P63/mmc AgCoO2(0001) on Pnma TlF3(010); r2SCAN+rVV10; W_sep: 1.52 J m-2; shortest distance across the interface: 2.30 angstrom; dipole potential step across the interface: -3.21 eV
rhombohedral Ga2O3(01-12) on top of YTaO4(001); r2SCAN+rVV10; W_sep: 2.65 J m-2; shortest distance across the interface: 1.83 angstrom; dipole potential step across the interface: -1.06 eV
I4/mcm CuAl2(101) on Fm-3m TaN(100), fit 2; r2SCAN+rVV10; W_sep: 1.91 J m-2; shortest distance across the interface: 1.99 angstrom; work function difference (CuAl2 minus TaN): 1.68 eV
YN(100) on top of PrSF(001); r2SCAN+rVV10; W_sep: 0.539 J m-2; shortest distance across the interface: 3.12 angstrom; dipole potential step across the interface: -1.05 eV
CoSn(10-10) on top of Al(110), coincidence cell 4; r2SCAN+rVV10; W_sep: 2.57 J m-2; shortest distance across the interface: 2.27 angstrom; work function difference (CoSn minus Al): 0.145 eV
WSi2(001) on top of HoMg(110); r2SCAN+rVV10; W_sep: 3.66 J m-2; shortest distance across the interface: 2.69 angstrom; work function difference (WSi2 minus HoMg): 0.871 eV
Ba2ZrO4(001) on top of InP(100); r2SCAN+rVV10; W_sep: 1.02 J m-2; shortest distance across the interface: 2.15 angstrom; dipole potential step across the interface: -2.27 eV
Pm-3m HoMg(110) on I-42d AgInTe2(110); r2SCAN+rVV10 (remark: this method failed a lab check: work of separation); W_sep: 1.77 J m-2
Ba2ZnN2(001) on top of cubic CdS(100); r2SCAN+rVV10; W_sep: 1.19 J m-2; shortest distance across the interface: 2.16 angstrom; dipole potential step across the interface: -2.48 eV
Nd(0001) on top of Ru4Si3(001); r2SCAN+rVV10; W_sep: 3.40 J m-2; shortest distance across the interface: 2.57 angstrom; work function difference (Nd minus Ru4Si3): -1.21 eV
Fm-3m Ag(110) on C2/m TaAs2(20-1), fit 2; r2SCAN+rVV10; W_sep: 1.81 J m-2; shortest distance across the interface: 2.49 angstrom; work function difference (Ag minus TaAs2): -0.896 eV
C2/m Gd3BiO3(100) on P31c Si3N4(10-10); r2SCAN+rVV10; W_sep: 2.23 J m-2; shortest distance across the interface: 1.61 angstrom; dipole potential step across the interface: -0.473 eV
ScSb(100) on top of BaZnO2(01-12); r2SCAN+rVV10 (remark: this method failed a lab check: work of separation); W_sep: 1.69 J m-2
AuSn4(010) on top of Au(100); r2SCAN+rVV10; W_sep: 1.61 J m-2; shortest distance across the interface: 2.88 angstrom; work function difference (AuSn4 minus Au): -0.838 eV
Cu(100) on top of NdPO4(010); r2SCAN+rVV10 (remark: this method failed a lab check: work of separation); W_sep: 0.676 J m-2
Cs2O(0001) on top of Mg2Sn(111); r2SCAN+rVV10; W_sep: 0.273 J m-2; shortest distance across the interface: 3.82 angstrom; dipole potential step across the interface: -1.27 eV